{"formula": "adsorbate layer of CHC on NbSi₂(10-12) with Si termination", "case": "slab area 1.53 × 10⁻¹⁴ cm² per cell", "xc": "optB88-vdW//rev-vdW-DF2", "remark": "not checked against measurements; the surface itself rearranges; lies above a mixture of thinner and denser layers in rev-vdW-DF2", "mean formation energy per adsorbate (9.8 per nm², against CH4(g) and H2(g)) [eV]": 3.15}
{"formula": "AlRu", "sg": "#221", "case": "suspended (111)-oriented film, 1.12 nm in thickness,, conduction along [10-1] at 300 K, decomposed by atomic-sphere projection, ordered array of 6.5 nitrogen adatoms per nm² on the upper face of 13 atomic layers ending in aluminum on both sides", "xc": "r²SCAN", "remark": "the adsorbed layer is unstable against desorbing as molecules", "share of the ballistic conductance (layer 12 from the top, Ru) [%]": 19.5, "share of the ballistic conductance (layer 13 from the top, Al) [%]": 1.7}
{"formula": "gas-phase dissociative electron attachment e⁻ + BH3(PMe3) → BH2(PMe3)⁻ + H", "xc": "B2GP-PLYP-D3(BJ)//ωB97X-D3(BJ)", "remark": "not checked against measurements", "thermochemical threshold energy at 0 K [eV]": 3.93}
{"formula": "diamond cubic Si", "case": "Zr interstitial (Zrᵢ), lowest formation energy configuration for each q", "xc": "HSE", "remark": "the spin is unsure", "isotropic principal value of the elastic dipole (positive if it expands the crystal) (charge +1, Fermi level at the valence band top) [eV]": 9.6}
{"formula": "β-Si3N4(0001) with 6.0 OH and 6.0 NH per nm²", "case": "reaction O-[C4H12NSi]* + HfCl4 → O-HfCl3* + [C4H12NSi]Cl at a full inhibitor layer of bis(dimethylamino)dimethylsilane (bound by SiMe2(NMe2)2 + H* → SiC4H12N* + C2H7N; 2.0 per nm²), 1.50 nm² cell, gas at 10 Pa", "xc": "transition-state theory on ωB97M-V//r2SCAN+rVV10", "remark": "not checked against measurements; the slab has a lower form; with estimated vibrations", "log10 of the rate constant of the reaction from the adsorbed state in s⁻¹ (250 °C)": -9.2}
{"formula": "Zn", "sg": "#194", "case": "glide on (0001) with slip vector 1/3[2-1-10]", "xc": "RPBE on r2SCAN geometries", "remark": "not checked against measurements", "unstable stacking fault energy (relaxed only along the normal) [mJ/m²]": 201}
{"formula": "one tin atom on an unsupported, defect-free monolayer of GaSe", "xc": "r2SCAN+rVV10", "remark": "this method missed its lab check", "binding energy (at its deepest site, against the free atom, positive if bound) [eV]": 0.84, "energy relative to bulk Sn (at its deepest site) [eV]": 2.55}
{"formula": "Al3Ti", "sg": "I4/mmm", "case": "Al-Ti divacancy, D022 structure", "xc": "PBEsol + transition-state theory with r2SCAN vibrations", "remark": "the same calculation in r2SCAN missed its lab check on diffusion in compounds; a lower path may exist", "log10 of the defect's own diffusion coefficient in cm²/s at 300 °C (along c)": -19.3}
{"formula": "clean Ru(0001) vs. SiOCH modelled as methylated a-SiO₂ with 2.8 Si-CH₃/nm² and 1.4 OH/nm²", "case": "initial uptake of RuO4 after the inhibitor (dimethylamino)trimethylsilane (100 Pa; a full layer wherever it stays), precursor partial pressure 10 Pa", "xc": "transition-state theory on rev-vdW-DF2//r2SCAN+rVV10 (no better than guessing on published processes)", "remark": "this method missed its lab check on sticking probabilities; first steps on ideal surfaces, not a film's selectivity; one patch of a glass that a learned potential made; the slab may have a lower form; this approach missed its lab check on selectivity; uptake on Ru(0001) may be too high; uptake on SiOCH is rough", "log10 of the uptake rate on Ru(0001) over that on SiOCH (150 °C)": 13.4}
{"formula": "amorphous InGaZnO4 (cooled at 270 K/ps)", "case": "H atom (neighbours Ga at 1.62 Å (which has 3 O), Zn at 1.84 Å (4 O); nearest O at 2.54 and 2.70 Å) at an O vacancy holding one H (charge +1; as H on metal; the missing O was bonded to 1 In, 1 Ga and 2 Zn; nearest metals Ga at 1.9 Å, Zn at 2.0 Å, In at 2.1 Å, Zn at 2.6 Å and Ga at 3.5 Å)", "xc": "r²SCAN", "remark": "such values missed their lab check, which had only other elements; a learned potential made the glass", "quadrupole coupling C_Q of ²H [MHz]": 0.074, "field-gradient asymmetry η": 0.14}
{"formula": "product complex for the gas-phase ligand-exchange reaction TaF₅ + Zn(C₂H₅)₂ → Ta(C₂H₅)F₄ + Zn(C₂H₅)F", "case": "singlet spin state", "xc": "r2SCAN-D4//ωB97X-D3(BJ)", "remark": "not checked against measurements", "enthalpy at 298 K relative to the separated reactants [kJ/mol]": -66.1}
{"formula": "conversion of NH₃* + O* into NH₂* + OH* on the Si-terminated IrSi(011) slab (bulk cell with b < a < c)", "xc": "harmonic transition-state theory on rev-vdW-DF2", "remark": "this method missed its lab check on barriers; the saddle is mainly another motion than the bond's breaking", "log10 of the backward rate constant in s⁻¹ (300 °C, per site at unit coverages)": 2.6}
{"formula": "strontium-doped Hf₀.₅Zr₀.₅O₂, monoclinic P21/c polymorph, 3.12% cation-site substitution, 1.56% of O sites vacant as compensation", "case": "epitaxially strained to the (001) plane of the polar phase at -1% biaxial strain, in its own lowest-energy orientation, single Zr₁₆Hf₁₅SrO₆₃ SQS", "xc": "LDA", "remark": "not checked against measurements", "mean static permittivity (at fixed strain)": 18.0, "static permittivity normal to the film (at fixed strain, with its long axis along the film's normal and its twofold axis in the film's plane)": 15.3, "mean optical permittivity": 5.12, "lowest principal static permittivity (at fixed strain)": 15.0, "middle principal static permittivity (at fixed strain)": 19.1, "highest principal static permittivity (at fixed strain)": 20.0}
{"formula": "amorphous In-Ga-Zn oxide (In:Ga:Zn = 3:1:1)", "case": "metal with a share of the trapped electrons at interstitial H (charge -1; with two electrons trapped on metals)", "xc": "HSE06 on r2SCAN geometries", "remark": "such values missed their lab check, which had only other elements; a learned potential made the glass; most sites may ionize in a larger cell; most sites include a lasting rearrangement of the glass; most sites are probably less stable than at charge +1", "size of the quadrupole coupling C_Q of ¹¹⁵In (mean over 17 sites where that is In) [MHz]": 294, "size of the quadrupole coupling C_Q of ¹¹⁵In (lowest of 17 sites where that is In) [MHz]": 140, "size of the quadrupole coupling C_Q of ¹¹⁵In (highest of 17 sites where that is In) [MHz]": 476, "scatter (1σ) of the size of the quadrupole coupling C_Q of ¹¹⁵In (over 17 sites where that is In) [MHz]": 107, "size of the quadrupole coupling C_Q of ¹¹⁵In (mean over the 4 sites where it's bonded to 3 O) [MHz]": 366, "size of the quadrupole coupling C_Q of ¹¹⁵In (mean over the 8 sites where it's bonded to 4 O) [MHz]": 322}
{"formula": "diamond-cubic Ge", "case": "interstitial Al diffusion, path: the lowest for long-range travel, charge +1", "xc": "HSE", "remark": "the same calculation in r2SCAN missed its lab check", "migration volume (positive if pressure raises the barrier) [Å³]": 3.7, "slope of the migration barrier with tensile biaxial strain in the (001) plane [meV/%]": -22, "slope of the migration barrier with tensile strain under uniaxial stress along [110] (minimum over orientations) [meV/%]": -37, "slope of the migration barrier with tensile strain under uniaxial stress along [110] (maximum over orientations) [meV/%]": 15}
{"formula": "3C-SiC", "sg": "#216", "case": "Ti atom occupying a C lattice site (Ti_C), +2 charge state, Ti relaxes to an interstitial-like position next to the vacated site", "xc": "r2SCAN + T-matrix", "remark": "not checked against measurements; the defect's scattering is probably a little low; a weak resonance can come from the cell's size", "resonant phonon-scattering frequency [THz]": 5.5}